compound & space group & system & theory & remark & result \\
\hline
monoclinic BiAuBaSe3 & P21/m & - & DFT-PBEsol & - & volume 27.9 Å³ per atom \\
triclinic TaZr5AsN5 & P1 & middle pair & DFT (LDA) & doubtful: it includes the strain energy of another functional's geometry & interaction energy of the pair (negative for attraction) -1.143 eV \\
cubic Ir2FeMg & Fm-3m & Ir_Mg×, 32-atom cell, from the pure elements & DFT-PBEsol & - & formation energy 1.55 eV \\
tetragonal Ag2Pt3(101) & I4/mmm & 8.3 Å film & DFT-r2SCAN & - & work function 4.85 eV \\
monoclinic HfWTe4 & Cm & - & BEEF-vdW & - & volume 28.4 Å³ per atom \\
monoclinic Al3Ga2Ag(010) & C2/m & 8.7 Å film & DFT (LDA) & doubtful & density of states within about 0.2 eV of the Fermi level 0.344 states/eV per atom \\
φ-AgIn2 & I4/mcm & Co substituting for Ag, 1 in 8 & DFT-r2SCAN & doubtful: the k-mesh, or the interpolation on it, may be too coarse & lattice constant a 6.810 Å; lattice constant c 5.654 Å \\
rhombohedral AcNaPo2(11-20) & R-3m & 4.8 Å film & DFT-HSE06 & - & calculated band gap 2.57 eV \\
molybdenum monophosphide & - & (110)-cut slab, about 8 Å thick, with As for the outermost P & DFT (LDA) & - & calculated band gap 0.00 eV \\
tetragonal Pd2Ca4N(100) & I4/mmm & 7.0 Å film & HSE03 & doubtful: the k-mesh, or the interpolation on it, may be too coarse & density of states within about 0.2 eV of the Fermi level 0.310 states/eV per atom \\
rhombohedral Bi2PbS4 & R-3m & Pb_Bi×, 28-atom cell & DFT-HSE06 & - & calculated widest gap near the Fermi level 1.202 eV \\
tetragonal BiGaPt2Hf2(110) & I-42d & 6.7 Å film & DFT (LDA) & - & work function 4.46 eV \\